Simulation summary

MACE-MPA-0 (machine-learned potential) predicts that a neutral vacancy on the O sublattice (V_O) (site 2 of 4) in Sr3HfNb2O9 (P4/mmm, #123) (30-atom cell, chemical potentials of the pure elements) has a formation energy of 6.75 eV.
GGA-PBEsol gives Al4TiGeO10 (Amm2, #38) a bulk modulus of 199 GPa.
PET-OMat-S (machine-learned potential) gives Y3LuCu4C4 (I-42m) a formation energy of -0.23 eV/atom.
GGA-PBEsol gives a Pt2PdNi6(100) slab (P4_2/mnm, #136) (15.3-Å-thick slab) a mean distance to the nearest neighbour of 2.454 Å, a distance between the film's outermost nuclei of 14.03 Å and a shortest distance between two atoms of 2.321 Å.
r²SCAN predicts that TiSi3O8 (P2/m, #10) has a lattice constant a of 4.285 Å, a lattice constant b of 2.732 Å, a lattice constant c of 8.651 Å and a β of the conventional cell of 90.11 °.
GGA-PBEsol predicts that a CoPt2Cu4(010) slab (Immm, #71) (9.0-Å-thick slab) has a work function of 5.01 eV.
r²SCAN predicts that an Y3Te2S2(001) slab (C2/m, #12) (7.2-Å-thick slab) has a work function of 4.07 eV.
HSE predicts that a thin film exposing the (0001) face of MgAg3 (about 7 Å thick, with zinc in place of the outermost silver) has a computed band gap of 0.00 eV.
GGA-PBEsol predicts that a thin film exposing the (100) face of SrZnAsF (with a thickness of about 8 Å) has a lattice constant a of 4.075 Å, a lattice constant b of 9.023 Å, a mean distance to the nearest neighbour of 2.420 Å and a height between the outermost atoms of 6.375 Å.
GGA-PBEsol predicts that a neutral vacancy on the Cd sublattice (V_Cd) in thiogallate-type CdAl2S4 (35-atom supercell) has a mean outward shift of the defect site's first shell of neighbours of -0.224 Å and a largest shift of a host atom of 0.259 Å.
GGA-PBEsol gives a neutral Ga-on-Sb antisite (site 3 of 3) in Ga6AlAs4Sb3 (P1) (28-atom cell, from the pure elements) (remark: doubtful) a formation energy of 1.11 eV.
GGA-PBEsol gives Fr2Zn2Te3 (C2/m, #12) (remark: without LO-TO splitting) a highest zone-center phonon frequency of 183 cm-1.
GGA-PBEsol predicts that HfZrSi2C4 (P3m1) has a median energy of the optical transitions of 2.880 eV.
HSE predicts that an ordered Mg0.25Zn0.75O(100) slab (C2/m, #12) (11.0-Å-thick slab) has a mean distance to the nearest neighbour of 1.908 Å, a distance between the film's outermost nuclei of 8.805 Å and a shortest distance between two atoms of 1.844 Å.
rev-vdW-DF2 gives a PbSn2Se2Te(11-20) slab (P3m1, #156) (6.5-Å-thick slab) (remark: doubtful: it includes the strain energy of another functional's geometry) a surface energy of 0.51 J/m2.
r2SCAN+D3(BJ) predicts that HfZrS2Se2 (C2/m) has a hole mass (harmonic mean over directions) of 0.687 m_e.
rVV10 predicts that TiZr2TaSe8 (P2/m, #10) has a formation energy of -1.09 eV/atom.
rev-vdW-DF2 predicts that the (110) surface of RhPt (I41/amd) (5.4 Å film) (remark: doubtful: it includes the strain energy of another functional's geometry) has a surface energy of 2.66 J/m2.
LDA predicts that a substitutional Zn impurity at the Ag site (Zn_Ag) (site 2 of 4) in Ag4Al7 (P1, #1) (1 out of 12) (remark: doubtful: it includes the strain energy of another functional's geometry) has a substitution energy of 0.09 eV.
vdW-DF-cx gives TiAg4 (I4/m) (remark: doubtful: the average over energy may be far from the value at the Fermi level itself, and can even change the other way) a density of states within about 0.2 eV of the Fermi level of 0.702 states/eV per atom.
GGA-PBEsol predicts that Sc substituting for Bi in MgBi2O6 (P42/mnm) (1 in 8) (remark: doubtful: the moment doesn't fit the electron count, so bands are partly filled on this k-mesh) has a net spin moment of the cell of 0.889 μB and a largest spin moment on one atom of 0.234 μB.
MACE-MPA-0 (machine-learned potential) gives a substitutional Pb impurity at the Ta site (Pb_Ta) (site 2 of 2) in 6R-TaSe2 (R3m, #160) (1 out of 8) (remark: doubtful: it includes the strain energy of another functional's geometry) a substitution energy of 3.30 eV.
r²SCAN gives a neutral Pb-on-S antisite in Cs2Pb2STe2 (C2/m) (28-atom cell, from the pure elements) a formation energy of 3.20 eV.
PET-OMAD-S (machine-learned potential) predicts that a Na2HgSnSe4(100) slab (I-4, #82) (13.5-Å-thick slab) has a surface energy of 0.18 J/m2.